First-principles data

At the HSE06 level, substitutional Ti on the Hf site paired with substitutional Ba on the Hf site (TiHf–BaHf) in monoclinic HfO₂ (P2₁/c) (charge -3, spin 1/2, about C1 symmetry, nucleus: Ba with 8 O at 2.39 to 3.37 Å, part of the defect, 3.64 Å from the atom with the most spin) (remark: the isotropic part lacks core polarization) shows an isotropic ¹³⁷Ba hyperfine coupling a of -1.87 MHz and an anisotropic ¹³⁷Ba hyperfine parameter b (A∥ = a + 2b) of -0.39 MHz.